Simulation summary

Task: estimate the rev-vdW-DF2//r²SCAN+rVV10 result for the reaction 1/2 F2(g) → F(surface) on initially bare Si(111), with adatoms and rest atoms (2×2), after adsorbing 1.3 F per nm² (1.53 nm² cell) (remark: r2SCAN+rVV10 missed its lab check on metals).
Answer: mean reaction energy (from zero up to this coverage) -4.53 eV

Q: What does LDA on r²SCAN+rVV10 geometries give for a shorted metal-ferroelectric-metal structure of Pca2_1 HfO₂(111) with Ru(0001) as top and bottom electrodes (6 cation planes thick, hcp Ru strained to fit the film, abrupt single-domain model, polarization counted from cubic fluorite, with 1/2 O removed and 1/2 N added for each outermost cation at its top interface, polarized away from the top interface) (remark: not checked against measurements; includes any change in the interface's reconstruction)?
A: The energy change from the stoichiometric interface (relative to O2 and N2 at 0 K, uncorrected) is 2.15 eV per O replaced.

Task: estimate the PBEsol result for the band of the Ga-O stretch of O bonded to Ga and Hf (mixed with the Hf-O stretch of O bonded to Ga and Hf; one mode per cell) at the reacting site after the step O-H* + HfCl4 → O-HfCl3* + HCl on amorphous InGaZnO4 with 6.9 OH per nm² (1.2 nm² cell) (remark: one small patch, and a learned potential made the glass; the product may have lower forms).
Answer: mean length of the stretching bonds 1.837 Å

Q: What does HSE06 give for the vacancy–Sc complex (Vac_O–Sc_Hf) in HZO (HfZrO₄) in Pc, #7 (an ordered alloy, in its lowest form at each charge) (remark: the supercell may bias an open shell's anisotropy; not checked against measurements)?
A: The change in formation energy at a hydrostatic volume change of -1.5% (charge 0) is -15 meV, the change in formation energy at a hydrostatic volume change of +1.5% (charge 0) is 7 meV, the change in formation energy at -2% biaxial strain in the (001) plane (charge 0) is -119 meV, the change in formation energy at +2% biaxial strain in the (001) plane (charge 0) is 43 meV, the change in formation energy at -1% strain under uniaxial stress along [100] (charge 0) is -27 meV and the change in formation energy at +1% strain under uniaxial stress along [100] (charge 0) is 21 meV.

Q: What does PBEsol give for polar orthorhombic (Pca21) HfO2 with La on 12.5% of the cation sites and Mo on 6.25% of the cation sites (stress-free, one quasi-random Hf26La4Mo2O64 cell, single domain, axis 1 the long one and 3 along the polarization as counted from fluorite) (remark: not checked against measurements)?
A: The elastic constant C11 is 269 GPa, the elastic constant C22 is 330 GPa, the elastic constant C33 is 332 GPa, the elastic constant C23 is 124 GPa, the elastic constant C13 is 93 GPa and the elastic constant C12 is 116 GPa.

Q: What does PBEsol give for diffusion of the pair of substitutional Mn and a vacancy on Al sites in bulk θ-CuAl2 (remark: not checked against measurements)?
A: The migration barrier is 0.78 eV.

Task: estimate the r²SCAN result for an O atom (bonded to 2 In, 1 Ga and 1 Zn; 3.99 Å from the defect) at interstitial H (charge -1; as H on metal; nearest metals In at 1.8 Å, In at 2.0 Å, Ga at 3.2 Å, Zn at 3.3 Å and Ga at 3.5 Å) in amorphous indium gallium zinc oxide with an atomic ratio of In:Ga:Zn = 3:1:1 (remark: not checked against measurements; a learned potential made the glass; usually not the lowest form at this charge; without the cell's charged background, about 0.2 eV higher per unit of positive charge; with the core hole its sign may differ).
Answer: initial-state O 1s binding-energy shift (relative to its element's mean in the defect-free film) -0.35 eV and initial-state O 1s binding-energy shift (relative to the same atom without the defect) -0.02 eV

Q: What does r²SCAN give for an O atom (bonded to 1 In, 1 Ga and 1 Zn; 3.93 Å from the defect) at interstitial H (charge -1; as H on metal; nearest metals In at 1.8 Å, Zn at 1.9 Å, Zn at 2.5 Å, Zn at 3.0 Å and Zn at 3.0 Å) in amorphous indium gallium zinc oxide with an atomic ratio of In:Ga:Zn = 1:3:6 (remark: such values missed their lab check; a learned potential made the glass; usually not the lowest form at this charge)?
A: The quadrupole coupling C_Q of ¹⁷O is 3.72 MHz and the field-gradient asymmetry η is 0.10.

Q: What does PW6B95-D3(BJ)//ωB97X-D3(BJ) give for the gas-phase reaction between SiHCl₃ and SiHCl yielding the insertion product SiHCl₂SiHCl₂ (remark: the same calculation in ωB97M-V missed its lab check on activation energies)?
A: The activation enthalpy at 298 K (from separated reactants, singlet path) is -4.9 kJ/mol.

Task: estimate the PBEsol on r²SCAN geometries result for vacancy-mediated Ca diffusion in tantalum nitride (TaN) in P6̄m2, #187 (on Ta's site, paired with a vacancy of Ta, rich limits set by the pure elements or spontaneous vacancies, ignoring other compounds) (remark: the same calculation in r2SCAN missed its lab check; a structure wasn't relaxed in its final electronic state; diffusion in real samples may be far faster).
Answer: activation energy of diffusion with equilibrium vacancies (Ta-rich) 6.69 eV and activation energy of diffusion with equilibrium vacancies (N-rich) 4.02 eV

Task: estimate the RPBE//r²SCAN+rVV10 result for the reaction Pb* + 2 F* + C2H6(g) → Pb vacancy + PbF(C2H5)(g) + HF(g) at a top Pb atom (originally bonded to 7 F) on beta-PbF₂ (111) (1.35 nm² cell) (remark: r2SCAN+rVV10 missed its lab check on which materials etch; may include a rearrangement of the surface; the vacancy's form may be peculiar to r2SCAN+rVV10).
Answer: overall reaction energy per atom removed 4.60 eV

Task: estimate the r²SCAN-D4//ωB97X-D3(BJ) result for the reactant complex of the gas-phase protolysis Cu(P(CH3)3)(acac) + HCOOH → Cu(P(CH3)3)(HCOO) + Hacac (singlet; Hacac: acetylacetone (enol), acac: acetylacetonate) (remark: not checked against measurements).
Answer: enthalpy at 298 K relative to the separated reactants -64.4 kJ/mol

Q: What does rev-vdW-DF2 give for one Rh dopant at a first-layer Ru lattice site of the Ru(101̄1) slab (remark: this method missed its lab check on pure metals)?
A: The substitution energy (Rh taken from solid Rh, Ru returned to solid Ru) is -0.43 eV and the segregation energy (from the like site 4.4 Å deep, negative if this site is favored) is -0.41 eV.

Task: estimate the PBEsol on rescaled r²SCAN geometries result for the bound S–vacancy pair, with the vacancy on the Ti site, in titanium carbide (TiC) in Fm3̄m, #225 (S next to 5 Ti and 6 C, host C displaced off the lattice sites, including the vacancy's formation, S taken from S2 gas, removed Ti referred to the pure element) (remark: not checked against measurements).
Answer: solution energy (without zero-point energy) 4.39 eV and solution energy (with zero-point energy from r2SCAN) 4.45 eV

Task: estimate the rev-vdW-DF2 result for the reaction Al(CH2CHCH2)Cl* → AlCl* + CH2CHCH2* on Al-terminated Ni2Al3(10-11) (remark: this method missed its lab check).
Answer: activation barrier from the adsorbed reactant 0.76 eV

Task: estimate the RPBE on rescaled r²SCAN geometries result for vacancy-trapped helium in titanium (Ti) in P6₃/mmc, #194 (vacancies in equilibrium, under 1 bar of He, if no compound forms) (remark: not checked against measurements).
Answer: log10 of the solubility in He atoms per host atom (100 °C) -55.4, log10 of the solubility in He atoms per host atom (400 °C) -32.9 and log10 of the solubility in He atoms per host atom (800 °C) -22.4